Computed values

crystal; symmetry; system; method; result
ordered PbSe0.5S0.5; No. 123; +0.75% isotropic strain within the (001) plane; MACE-MPA-0 (machine-learned potential); "E_strain 1.107 meV/atom; average in-plane stress (σ_xx + σ_yy)/2 (tensile > 0) 0.806 GPa"
ordered HgSe0.125Te0.875; No. 25; +1.2% isotropic strain within the (001) plane; PET-OMAD-S (machine-learned potential); "E_strain 0.812 meV/atom; average in-plane stress (σ_xx + σ_yy)/2 (tensile > 0) 0.316 GPa"
TiSeS4; No. 10; -2.4% isotropic strain within the (100) plane; PET-OMAD-S+D3(BJ) (machine-learned potential); "E_strain 10.88 meV/atom; average in-plane stress (σ_xx + σ_yy)/2 (tensile > 0) -4.123 GPa"
CrRu2MgZn; Pmmn; +0.75% biaxial strain in the (100) plane; SevenNet-0 (machine-learned potential); "E_strain 1.162 meV/atom; average in-plane stress (σ_xx + σ_yy)/2 (tensile > 0) 1.651 GPa"
In3AlAs2Sb2; P-4m2; +1.2% uniaxial strain along [100]; r²SCAN; "E_strain 0.968 meV/atom; axial stress under uniaxial loading (tensile positive) 0.874 GPa"
rhombohedral Bi; -; applied [1-100]–[11-20] shear of +0.75%; GGA-PBEsol; "E_strain 0.125 meV/atom; shearing stress 0.169 GPa"
ordered CsHgBrI1.5Cl0.5; No. 6; under uniaxial strain of +1.6% in the [001] direction, other dimensions fixed; r²SCAN; "E_strain 0.198 meV/atom; axial stress under uniaxial loading (tensile positive) 0.083 GPa"
FeNi4Zn3; No. 123; -1% isotropic strain within the (001) plane; SevenNet-l3i5 (machine-learned potential); "E_strain 0.747 meV/atom; average in-plane stress (σ_xx + σ_yy)/2 (tensile > 0) -1.035 GPa"
C12H10Cl2ZnN2O4; P-1; +3% uniaxial strain along [100]; r²SCAN+D3(BJ); "E_strain 0.814 meV/atom; axial stress under uniaxial loading (tensile positive) 0.806 GPa"
Bi2Sb2SeTe5; Cm; +1.5% shear strain between [100] and [010]; rev-vdW-DF2; "E_strain 0.623 meV/atom; shearing stress 0.407 GPa"
BeZnTe2; No. 115; +1.5% isotropic strain within the (001) plane; PET-OMat-S+D3(BJ) (machine-learned potential); "E_strain 2.672 meV/atom; average in-plane stress (σ_xx + σ_yy)/2 (tensile > 0) 1.114 GPa"
monoclinic AlNbO4; -; +0.75% strain applied along the [010] axis; r²SCAN+D3(BJ); "E_strain 0.587 meV/atom; axial stress under uniaxial loading (tensile positive) 2.142 GPa"
NbP2; C2/m; +2% biaxial strain in the (001) plane; HSE; "E_strain 13.85 meV/atom; average in-plane stress (σ_xx + σ_yy)/2 (tensile > 0) 6.080 GPa"
Sb8S9; No. 166; -0.8% strain applied along the [1-100] axis; optPBE-vdW; "E_strain 0.334 meV/atom; axial stress under uniaxial loading (tensile positive) -0.496 GPa"
InBiSe2; No. 160; +1% strain applied along the [1-100] axis; rVV10; "E_strain 0.367 meV/atom; axial stress under uniaxial loading (tensile positive) 0.385 GPa"
orthorhombic MnAl6; -; applied [001]–[100] shear of +2.4%; MACE-MPA-0 (machine-learned potential); "E_strain 0.897 meV/atom; shearing stress 0.800 GPa"